Simulation summary

Calculations on the Ne–Pt pair (neutral atoms, isolated) (for the lowest-energy unrestricted determinant found) with scalar-relativistic CCSD(T) (remark: unlike r2SCAN's) yield a net number of unpaired spins (2 Å apart) of 0.00.
With r2SCAN-D4/SMD//B3LYP-D4, we obtain for the aqueous cleavage of the Sn-O bond of Sn(CH3)(OH)2-OSn(OH)2CH3 (a cluster model of a tin-oxo resist) by oxalic acid (microsolvated by 3 extra waters, 1 mol/L etchant, metal binds the entering ligand first) (remark: this method missed its lab check; the metal has fewer neighbors than in many solids, so may react far more easily than its film; the metal may hold too few waters; ωB97M-V's barriers on metals are below measured ones; forms with a further bridge, which can be much lower, were left out) a Gibbs energy barrier at 25 °C (largest rise from the reactants or any minimum reached first) of 31.4 kJ/mol and a log10 of the Eyring rate per bond in s⁻¹ (25 °C, 1 mol/L of etchant) of 7.3.
Calculations on an interstitial magnesium atom in diamond cubic Si [Fd-3m, cubic] (charge +2, atom: Mg with 10 Si at 2.50 to 2.78 Å, part of the defect) with r2SCAN ΔSCF (remark: such values missed their lab check, which had only other elements; one k-point can split like atoms by about 0.3 eV; the frozen core may make Mg's shifts 10 to 20% too large) yield a core-level Mg 2p binding-energy shift (relative to Mg on Si's site at charge -2) of 4.08 eV, an initial-state part of the Mg 2p shift (relative to Mg on Si's site at charge -2) of 3.90 eV and a final-state (screening) part of the Mg 2p shift (relative to Mg on Si's site at charge -2) of 0.18 eV.
With binary-encounter-Bethe (BEB) theory on Hartree-Fock orbitals with an ωB97M-V threshold, we obtain for gaseous AsMe2Ph (name: dimethyl(phenyl)arsine) (remark: not checked against measurements) a peak total electron-impact ionization cross section of 22.9 Å² and an electron energy at the peak of the ionization cross section of 69 eV.
Calculations on an ordered monolayer of the thiol C12H10S (R-SH → RS* + ½ H2, R = biphenyl-4-yl) on bare Au(111) (3.43 molecules per nm², 1 per cell) with rev-vdW-DF2 (remark: without the metal adatoms that real thiolates bind; without the herringbone reconstruction) yield a mean number of bonds to the surface of 2 per molecule and a mean bond length from the molecule's S to the surface's Au of 2.48 Å.
Calculations on a Ga atom (bonded to 4 O at 1.81 to 1.90 Å) in amorphous InGaZnO4 of low density (5.24 g/cm³) (defect-free, quenched sample 6) with LAK on r2SCAN geometries (remark: such values missed their lab check; a learned potential made the glass) yield a quadrupole coupling C_Q of ⁷¹Ga of -15.3 MHz.
With rev-vdW-DF2, we obtain for Co–CH2CHCH bond cleavage in adsorbed Co(CH2CHCH), giving Co* + CH2CHCH*, on Co/Si-terminated CoSi(100) (remark: this method puts whole depositions too far uphill) a reaction energy (each species adsorbed separately) of 0.58 eV.
Calculations on the silicon vacancy defect on the (100)-oriented surface of FeB-type HfSi terminated by Si atoms (lowest-energy termination, no surface reconstruction) with RPBE (remark: the same calculation in r2SCAN missed its lab check on pure metals' adatoms; its lowest form is 2 × Si vacancy plus Si adatom; this ideal face wouldn't be stable in equilibrium) yield a migration barrier (along [010]) of 1.57 eV, a migration barrier counted from the lowest metastable state on its path (along [010]) of 1.49 eV, a migration barrier (across [010]) of 1.18 eV and a saddle-point energy relative to the unreconstructed defect (across [010]) of 1.10 eV.
With PBE0-D3(BJ)//ωB97X-D3(BJ), we obtain for free-electron capture by gas-phase CH2FCH2F with loss of neutral CH2F to form CH2F⁻ (parent molecule: 1,2-difluoroethane) (remark: not checked against measurements) a thermochemical threshold energy at 0 K of 3.77 eV.
Calculations on the reaction H2* → 2 H* on Al-terminated RuAl(100) precovered with 1.9 tmm per nm² (1.07 nm² cell, tmm: trimethylenemethane) with r2SCAN+rVV10//rev-vdW-DF2 (remark: the same calculation in rev-vdW-DF2 missed its lab check on clean surfaces' barriers) yield an activation barrier from the adsorbed reactant of 0.75 eV, a reverse activation barrier from the separately adsorbed products of 0.91 eV, an energy of the transition state relative to the gas-phase reactant of 0.69 eV and an energy of the transition state less that on the clean surface, both relative to the gas of -0.11 eV.
With scalar-relativistic r2SCAN, we obtain for the Na–Mo pair (neutral atoms, isolated) (most stable electronic state found) an energy of the next electron configuration found above the lowest (2.2 Å apart) of 0.75 eV, an energy of the next electron configuration found above the lowest (2.4 Å apart) of 0.72 eV and an energy of the next electron configuration found above the lowest (2.6 Å apart) of 0.68 eV.
Calculations on Cu2LiSi [Fm-3m, cubic] (monocrystalline with (001) top facet, current flow in the plane of that facet and normal to [110], zero surface specularity) with r2SCAN + a Boltzmann size-effect model (remark: not checked against measurements; its bulk resistivity comes from a calculation that missed its lab check) yield a thin-film resistivity at 295 K (5 nm thick) of 13.6 μΩ cm, a thin-film resistivity at 295 K (10 nm thick) of 10.0 μΩ cm and a thin-film resistivity at 295 K (20 nm thick) of 7.80 μΩ cm.